DFT results

* Ru6 Ta5 Ti1 (Immm): r2SCAN meta-GGA average interband contribution to Im(ε) in the 800–2500 nm range 37